{"formula": "CFCO/Cu(111)", "xc": "rev-vdW-DF2", "smallest bond length between C of the adsorbate and Cu of the surface [Å]": 2.02, "O–C bond length in the adsorbate [Å]": 1.23, "C–C bond distance in the adsorbate [Å]": 1.42, "C–F bond length in the adsorbate [Å]": 1.38}